DFT results

## the reaction 1/3 AlH3(N(CH3)3)(g) + 1/2 [RhCl(CO)2]2(g) → Rh(s) + 1/3 AlCl3(g) + 1/3 N(CH3)3(g) + 2 CO(g) + 1/2 H2(g)
ωB97M-V with measured sublimation enthalpies results
remark: this method missed its lab check
heat of reaction at 298 K (ΔH): -0.43 eV